Within ωB97M-V/SMD//B3LYP-D4, the aqueous cleavage of the Si-H bond of Si(SiH3)(SnH3)(OH)-H (a cluster model of SiGeSn) by HF (3 further explicit waters, etchant at 1 mol/L, associative path) (remark: this method missed its lab check) is found to have a gas-phase electronic energy term in the Gibbs free energy barrier ΔG‡ at 25 °C of 22.7 kJ mol⁻¹, a solvation part of ΔG_act (continuum model, T = 25 °C) of -2.6 kJ mol⁻¹, a zero-point energy contribution to the Gibbs free energy of activation at 25 °C of -3.8 kJ mol⁻¹, a thermal enthalpy term ΔH‡_therm of the Gibbs energy of activation at 25 °C of 0.3 kJ mol⁻¹ and a ΔG‡ − ΔH‡ at 25 °C (entropic term, −TΔS‡) of 50.8 kJ mol⁻¹. Within r2SCAN on r2SCAN+rVV10 geometries, a surface Si atom (bonded to 4 Ni and Si, and to C of the adsorbate; level with the adsorbate-free surface's top heavy atom) beside intact adsorbed acetylacetone (enol) on clean NiSi(010) (Pnma setting, b the shortest axis) (coverage 0.89 × 10¹⁴ cm⁻²) (remark: the thin slab distorts; the surface is metastable, as it has a lower form) is found to have a Bader effective charge of silicon in the ground state of 0.84 e and a net Bader charge of the core-ionized silicon atom, core-hole charge included of 0.01 e. the gas-phase reaction GeH3(hmds) → GeH3 + hmds (hmds: bis(trimethylsilyl)amido) was studied in r2SCAN-D4//PBE0-D3(BJ) (remark: not checked against measurements), where its BDE at 298 K equals 339.6 kJ mol⁻¹. The reaction B-N + HF → B-F + H-N of one molecule with one B-N bond in amorphous sp²-bonded BN (at one 1.46 Å bond picked as typical, with the attacked B bonded to 3 N, and the leaving N to 3 B at angles of 121° and 129° to the bond) was studied in r2SCAN+rVV10 (remark: this method missed its lab check on reaction energies; the glass is a bond-switching model), where its ΔG_rxn (25 °C, each gas at 1 bar) equals -0.02 eV, its ΔG_rxn (400 °C, each gas at 1 bar) equals 0.58 eV and its ΔG_rxn (900 °C, each gas at 1 bar) equals 1.35 eV. the gas-phase dissociative ionization e⁻ + nPrCOOH → CH3CH2CH2CO + OH⁺ + 2 e⁻ (parent molecule: butyric acid) was studied in r2SCAN-D4//ωB97X-D3(BJ), where its reaction threshold energy from thermochemistry at 0 K equals 17.51 eV. the Σ3(110)/(114)[1-10] asymmetric tilt GB in bcc Mo was studied in LAK + Landauer transport (remark: the same calculation in r2SCAN missed its lab check), where its AR equals 0.912 fΩ m², its mean electron reflectivity seen from the (110) grain equals 49.7 %, its mean electron reflectivity seen from the (114) grain equals 52.7 % and its conductance per area from the Landauer formula equals 0.5609 ×10¹⁵ S/m². Within harmonic transition-state theory on RPBE//rev-vdW-DF2, the elementary step CHCHCHCHCHO* + * → CHCHCHCCHO* + H* on Ir(111) is found to have a log10 k_fwd (s⁻¹) at 200 °C of 9.0, a log10 k_fwd (s⁻¹) at 300 °C of 9.8, a log10 k_fwd (s⁻¹) at 400 °C of 10.4 and a log10 of the site-normalized backward rate constant in s⁻¹ at unit coverages, 300 °C of 5.7. TS1 (aqueous Si–O cleavage by HF2⁻, Si(OSiH3)(OH)2-OH cluster model of SiO2) (3 further explicit waters, etchant at 1 mol/L, associative path; at this point: Si-F forms and H transfer) was studied in B3LYP-D4/C-PCM, where its interatomic distance r(Si-O) for the bond to the departing group equals 1.653 Å, its imaginary frequency (absolute value) equals 172 cm^-1, its internuclear distance of the nascent Si–F bond equals 2.195 Å and its ∠(incoming group···central atom–leaving group) equals 85 deg. the electron-attachment-induced cleavage of vapor-phase RhHCl2 into neutral RhCl2 and the atomic hydrogen anion was studied in CCSD(T)//ωB97X-D3(BJ) (remark: not checked against measurements; a ground state's spin is unsure), where its reaction threshold energy from thermochemistry at 0 K equals 1.66 eV. Tetrakis(dimethylamido)hafnium adsorbed on a full inhibitor layer of trimethoxy(phenyl)silane (bound by SiPh(OMe)3 + H* → SiC8H11O2* + CH4O; 2.5 per nm²) on non-crystalline HfO2 with 6.7 surface OH groups per square nanometer (cell footprint 1.19 nm², gas pressure set to 10 Pa) was studied in transition-state theory on r2SCAN+rVV10 (remark: not checked against measurements; one patch of a glass that a learned potential made; with estimated vibrations), where its log10 of the equilibrium fractional coverage by the intact molecule at 250 °C, ignoring reactions equals -7.8. La2MgNi2 in P4/mbm, No. 127 (after r2SCAN structural relaxation) was studied in r2SCAN + Boltzmann transport with a constant mean free path (remark: this method missed its lab check), where its ordinary Hall coefficient for B ∥ a and ωcτ ≪ 1 at 295 K (RH < 0 for electrons) equals -1.24 ×10⁻¹⁰ m³/C, its ordinary Hall coefficient R0 in the low-field limit (T = 295 K, H ∥ c, negative for electrons) equals -1.43 ×10⁻¹⁰ m³/C and its low-field ordinary Hall constant at 295 K, averaged over field directions (positive if hole-like) equals -1.31 ×10⁻¹⁰ m³/C. Within ωB97M-V//r2SCAN+rVV10, the etch reaction MgO(s) + 2 Hacnac(g) → Mg(acnac)2(g) + H2O(g) (acnac = 4-iminopent-2-en-2-olate) of MgO (bulk) in Fm-3m (remark: only r2SCAN+rVV10 has a lab check's verdict) is found to have a ΔE_overall per atom removed of 0.93 eV.